Computed values

HISS + transition-state theory with r²SCAN prefactors predicts that V_O defect in amorphous Ga-Zn oxide, Ga/Zn = 2/1 (remark: a learned potential made the glass; not checked against measurements) has a standard deviation over samples of the activation energy of the defect's diffusivity (charge +2, 100 to 400 °C) of 0.31 eV.

r²SCAN + transition-state theory predicts that H_i defect in amorphous In-Ga-Zn oxide, cation ratio In:Ga:Zn = 5:1:6 (remark: a learned potential made the glass; the activation energy is too high, to judge by measurements) has a standard deviation over samples of the activation energy of the defect's diffusivity (charge +1, 100 to 400 °C) of 0.12 eV.

HSE06 (relaxed in HSE06) + transition-state theory with r²SCAN prefactors gives interstitial H in amorphous Ga-Zn oxide (Ga:Zn = 5:1) (remark: a learned potential made the glass; the activation energy is too high, to judge by measurements) a standard deviation over samples of the activation energy of the defect's diffusivity (charge +1, 100 to 400 °C) of 0.31 eV.

DD-PBE0 + transition-state theory with r²SCAN prefactors gives oxygen vacancy in amorphous In–Ga–Zn–O (In:Ga:Zn = 10:1:1) (remark: a learned potential made the glass; not checked against measurements) a standard deviation over samples of the activation energy of the defect's diffusivity (charge +2, 100 to 400 °C) of 0.11 eV.

HSE06 (relaxed in HSE06) + transition-state theory with r²SCAN prefactors predicts that interstitial H in amorphous In-Zn oxide (In:Zn = 1:1) (remark: a learned potential made the glass; the activation energy is too high, to judge by measurements) has a standard deviation over samples of the activation energy of the defect's diffusivity (charge +1, 100 to 400 °C) of 0.16 eV.

HSE06 (relaxed in HSE06) + transition-state theory with r²SCAN prefactors predicts that an O vacancy in amorphous InGaZnO4 (remark: a learned potential made the glass; not checked against measurements) has a standard deviation over samples of the activation energy of the defect's diffusivity (charge +2, 100 to 400 °C) of 0.15 eV.

HISS + transition-state theory with r²SCAN prefactors gives oxygen vacancy in amorphous In–Ga–Zn–O (In:Ga:Zn = 4:1:1) (remark: a learned potential made the glass; not checked against measurements) a standard deviation over samples of the activation energy of the defect's diffusivity (charge +2, 100 to 400 °C) of 0.30 eV.

HISS + transition-state theory with r²SCAN prefactors gives V_O defect in amorphous Ga-Zn oxide, Ga/Zn = 1/1 (remark: a learned potential made the glass; not checked against measurements) a standard deviation over samples of the activation energy of the defect's diffusivity (charge +2, 100 to 400 °C) of 0.30 eV.

DD-PBE0 + transition-state theory with r²SCAN prefactors predicts that interstitial H in amorphous In-Zn oxide (In:Zn = 1:2) (remark: a learned potential made the glass; the activation energy is too high, to judge by measurements) has a standard deviation over samples of the activation energy of the defect's diffusivity (charge +1, 100 to 400 °C) of 0.13 eV.

HSE06 + transition-state theory with r²SCAN prefactors predicts that V_O defect in amorphous In-Zn oxide, In/Zn = 5/1 (remark: a learned potential made the glass; not checked against measurements) has a standard deviation over samples of the activation energy of the defect's diffusivity (charge +2, 100 to 400 °C) of 0.19 eV.

DD-PBE0 + transition-state theory with r²SCAN prefactors gives oxygen vacancy in amorphous In–Ga–Zn–O (In:Ga:Zn = 2:1:2) (remark: a learned potential made the glass; not checked against measurements) a standard deviation over samples of the activation energy of the defect's diffusivity (charge +2, 100 to 400 °C) of 0.12 eV.

HISS + transition-state theory with r²SCAN prefactors predicts that an O vacancy in amorphous In-Ga-Zn oxide (In:Ga:Zn = 3:1:1) (remark: a learned potential made the glass; not checked against measurements) has a standard deviation over samples of the activation energy of the defect's diffusivity (charge +2, 100 to 400 °C) of 0.33 eV.

HSE06 + transition-state theory with r²SCAN prefactors predicts that oxygen vacancy point defect in non-crystalline Ga2O3 (remark: a learned potential made the glass; not checked against measurements) has a standard deviation over samples of the activation energy of the defect's diffusivity (charge +2, 100 to 400 °C) of 0.26 eV.

HSE06 + transition-state theory with r²SCAN prefactors gives H interstitial defect in amorphous In2O3 (remark: a learned potential made the glass; the activation energy is too high, to judge by measurements) a standard deviation over samples of the activation energy of the defect's diffusivity (charge +1, 100 to 400 °C) of 0.09 eV.

HSE06 (relaxed in HSE06) + transition-state theory with r²SCAN prefactors predicts that H interstitial in amorphous In-Ga-O (In:Ga = 1:2) (remark: a learned potential made the glass; the activation energy is too high, to judge by measurements) has a standard deviation over samples of the activation energy of the defect's diffusivity (charge +1, 100 to 400 °C) of 0.18 eV.

DD-PBE0 + transition-state theory with r²SCAN prefactors gives an O vacancy in amorphous In-Ga-Zn oxide (In:Ga:Zn = 5:1:3) (remark: a learned potential made the glass; not checked against measurements) a standard deviation over samples of the activation energy of the defect's diffusivity (charge +2, 100 to 400 °C) of 0.23 eV.

HSE06 + transition-state theory with r²SCAN prefactors predicts that V_O defect in amorphous In-Ga oxide, In/Ga = 2/1 (remark: a learned potential made the glass; not checked against measurements) has a standard deviation over samples of the activation energy of the defect's diffusivity (charge +2, 100 to 400 °C) of 0.16 eV.

HSE06 + transition-state theory with r²SCAN prefactors gives V_O defect in amorphous In-Zn oxide, In/Zn = 1/5 (remark: a learned potential made the glass; not checked against measurements) a standard deviation over samples of the activation energy of the defect's diffusivity (charge +2, 100 to 400 °C) of 0.26 eV.

DD-PBE0 + transition-state theory with r²SCAN prefactors gives H_i defect in amorphous In-Ga-Zn oxide, cation ratio In:Ga:Zn = 1:4:1 (remark: a learned potential made the glass; the activation energy is too high, to judge by measurements) a standard deviation over samples of the activation energy of the defect's diffusivity (charge +1, 100 to 400 °C) of 0.15 eV.

HSE06 (relaxed in HSE06) + transition-state theory with r²SCAN prefactors predicts that an O vacancy in amorphous In-Ga-Zn oxide (In:Ga:Zn = 1:1:2) (remark: a learned potential made the glass; not checked against measurements) has a standard deviation over samples of the activation energy of the defect's diffusivity (charge +2, 100 to 400 °C) of 0.22 eV.

HISS + transition-state theory with r²SCAN prefactors predicts that interstitial H in amorphous In-Ga-Zn oxide (In:Ga:Zn = 1:3:6) (remark: a learned potential made the glass; the activation energy is too high, to judge by measurements) has a standard deviation over samples of the activation energy of the defect's diffusivity (charge +1, 100 to 400 °C) of 0.12 eV.

DD-PBE0 + transition-state theory with r²SCAN prefactors predicts that H_i defect in amorphous In-Ga-Zn oxide, cation ratio In:Ga:Zn = 2:1:1 (remark: a learned potential made the glass; the activation energy is too high, to judge by measurements) has a standard deviation over samples of the activation energy of the defect's diffusivity (charge +1, 100 to 400 °C) of 0.23 eV.

HSE06 + transition-state theory with r²SCAN prefactors predicts that V_O defect in amorphous In-Ga oxide, In/Ga = 1/1 (remark: a learned potential made the glass; not checked against measurements) has a standard deviation over samples of the activation energy of the defect's diffusivity (charge +2, 100 to 400 °C) of 0.26 eV.

HSE06 + transition-state theory with r²SCAN prefactors gives H interstitial in amorphous In-Zn-O (In:Zn = 2:1) (remark: a learned potential made the glass; the activation energy is too high, to judge by measurements) a standard deviation over samples of the activation energy of the defect's diffusivity (charge +1, 100 to 400 °C) of 0.20 eV.